formula & space group & method & C$_{11}$ [GPa] & C$_{12}$ [GPa] & C$_{44}$ [GPa] \\
\hline
Ba2 In1 Zn1 & Fm$\bar{3}$m, No. 225 & r2SCAN & 37.0 & 17.3 & 19.3 \\